Calculated properties

According to scalar-relativistic MP2, the Br–Pd pair (neutral atoms, isolated) (lowest electronic state found, classical scattering, repulsive part of the potential, vs. center-of-mass energy) (remark: not checked against measurements; less sure, as one determinant describes the pair poorly) has a momentum-transport cross section for collisions at 3000 eV of 0.863 Å².
According to scalar-relativistic LDA, the Be–Zn pair (neutral atoms, isolated) (lowest electronic state found, classical scattering, repulsive part of the potential, vs. center-of-mass energy) (remark: not checked against measurements) has a momentum-transport cross section for collisions at 100 eV of 1.77 Å², a momentum-transport cross section for collisions at 300 eV of 0.943 Å², a momentum-transport cross section for collisions at 1000 eV of 0.395 Å² and a momentum-transport cross section for collisions at 3000 eV of 0.156 Å².
At the scalar-relativistic r2SCAN level, the H–Te pair (neutral atoms, isolated) (lowest electronic state found, classical scattering, repulsive part of the potential, vs. center-of-mass energy) (remark: not checked against measurements) shows a momentum-transport cross section for collisions at 100 eV of 1.21 Å², a momentum-transport cross section for collisions at 300 eV of 0.560 Å², a momentum-transport cross section for collisions at 1000 eV of 0.207 Å² and a momentum-transport cross section for collisions at 3000 eV of 0.0668 Å².
According to scalar-relativistic Hartree-Fock, the Xe–W pair (neutral atoms, isolated) (lowest electronic state found, classical scattering, repulsive part of the potential, vs. center-of-mass energy) (remark: not checked against measurements) has a momentum-transport cross section for collisions at 100 eV of 6.18 Å², a momentum-transport cross section for collisions at 300 eV of 3.89 Å², a momentum-transport cross section for collisions at 1000 eV of 2.18 Å² and a momentum-transport cross section for collisions at 3000 eV of 1.22 Å².
According to scalar-relativistic r2SCAN, the Xe–Au pair (neutral atoms, isolated) (lowest electronic state found, classical scattering, repulsive part of the potential, vs. center-of-mass energy) (remark: not checked against measurements) has a momentum-transport cross section for collisions at 100 eV of 5.90 Å², a momentum-transport cross section for collisions at 300 eV of 3.92 Å², a momentum-transport cross section for collisions at 1000 eV of 2.30 Å² and a momentum-transport cross section for collisions at 3000 eV of 1.28 Å².
At the scalar-relativistic CCSD(T) level, an isolated pair of neutral H and Hf atoms (lowest electronic state found, classical scattering by the repulsive part of the potential, by centre-of-mass energy) (remark: not checked against measurements) shows a momentum-transport cross section for collisions at 100 eV of 1.16 Å², a momentum-transport cross section for collisions at 300 eV of 0.567 Å², a momentum-transport cross section for collisions at 1000 eV of 0.221 Å² and a momentum-transport cross section for collisions at 3000 eV of 0.0820 Å².
According to scalar-relativistic MP2, the F–Sr pair (neutral atoms, isolated) (lowest electronic state found, classical scattering, repulsive part of the potential, vs. center-of-mass energy) (remark: not checked against measurements) has a momentum-transport cross section for collisions at 100 eV of 2.77 Å², a momentum-transport cross section for collisions at 300 eV of 1.68 Å², a momentum-transport cross section for collisions at 1000 eV of 0.826 Å² and a momentum-transport cross section for collisions at 3000 eV of 0.369 Å².
According to scalar-relativistic LDA, the F–Ta pair (neutral atoms, isolated) (lowest electronic state found, classical scattering, repulsive part of the potential, vs. center-of-mass energy) (remark: not checked against measurements) has a momentum-transport cross section for collisions at 100 eV of 2.85 Å², a momentum-transport cross section for collisions at 300 eV of 1.79 Å², a momentum-transport cross section for collisions at 1000 eV of 0.960 Å² and a momentum-transport cross section for collisions at 3000 eV of 0.474 Å².
According to scalar-relativistic r2SCAN, the As–Tc pair (neutral atoms, isolated) (lowest electronic state found, classical scattering, repulsive part of the potential, vs. center-of-mass energy) (remark: not checked against measurements) has a momentum-transport cross section for collisions at 100 eV of 4.43 Å², a momentum-transport cross section for collisions at 300 eV of 2.81 Å², a momentum-transport cross section for collisions at 1000 eV of 1.51 Å² and a momentum-transport cross section for collisions at 3000 eV of 0.810 Å².
At the scalar-relativistic MP2 level, the Sn–Au pair (neutral atoms, isolated) (lowest electronic state found, classical scattering, repulsive part of the potential, vs. center-of-mass energy) (remark: not checked against measurements) shows a momentum-transport cross section for collisions at 100 eV of 5.75 Å² and a momentum-transport cross section for collisions at 300 eV of 3.83 Å².
At the scalar-relativistic r2SCAN level, an isolated pair of neutral Si and Re atoms (lowest electronic state found, classical scattering by the repulsive part of the potential, by centre-of-mass energy) (remark: not checked against measurements) shows a momentum-transport cross section for collisions at 100 eV of 3.92 Å², a momentum-transport cross section for collisions at 300 eV of 2.42 Å², a momentum-transport cross section for collisions at 1000 eV of 1.26 Å² and a momentum-transport cross section for collisions at 3000 eV of 0.643 Å².
According to scalar-relativistic LDA, the Al–V pair (neutral atoms, isolated) (lowest electronic state found, classical scattering, repulsive part of the potential, vs. center-of-mass energy) (remark: not checked against measurements) has a momentum-transport cross section for collisions at 100 eV of 3.04 Å², a momentum-transport cross section for collisions at 300 eV of 1.72 Å², a momentum-transport cross section for collisions at 1000 eV of 0.768 Å² and a momentum-transport cross section for collisions at 3000 eV of 0.346 Å².
At the scalar-relativistic LDA level, the Cl–Sb pair (neutral atoms, isolated) (lowest electronic state found, classical scattering, repulsive part of the potential, vs. center-of-mass energy) (remark: not checked against measurements) shows a momentum-transport cross section for collisions at 100 eV of 4.41 Å², a momentum-transport cross section for collisions at 300 eV of 2.62 Å², a momentum-transport cross section for collisions at 1000 eV of 1.36 Å² and a momentum-transport cross section for collisions at 3000 eV of 0.657 Å².
According to scalar-relativistic r2SCAN, an isolated pair of neutral Sc and Cr atoms (lowest electronic state found, classical scattering by the repulsive part of the potential, by centre-of-mass energy) (remark: not checked against measurements) has a momentum-transport cross section for collisions at 100 eV of 2.98 Å², a momentum-transport cross section for collisions at 300 eV of 1.81 Å², a momentum-transport cross section for collisions at 1000 eV of 0.973 Å² and a momentum-transport cross section for collisions at 3000 eV of 0.467 Å².
According to scalar-relativistic ωB97M-V, an isolated pair of neutral Be and K atoms (lowest electronic state found, classical scattering by the repulsive part of the potential, by centre-of-mass energy) (remark: not checked against measurements) has a momentum-transport cross section for collisions at 100 eV of 2.00 Å², a momentum-transport cross section for collisions at 300 eV of 0.920 Å², a momentum-transport cross section for collisions at 1000 eV of 0.349 Å² and a momentum-transport cross section for collisions at 3000 eV of 0.123 Å².
According to scalar-relativistic ωB97M-V, the Ne–Ge pair (neutral atoms, isolated) (lowest electronic state found, classical scattering, repulsive part of the potential, vs. center-of-mass energy) (remark: not checked against measurements) has a momentum-transport cross section for collisions at 100 eV of 2.72 Å², a momentum-transport cross section for collisions at 300 eV of 1.63 Å², a momentum-transport cross section for collisions at 1000 eV of 0.767 Å² and a momentum-transport cross section for collisions at 3000 eV of 0.348 Å².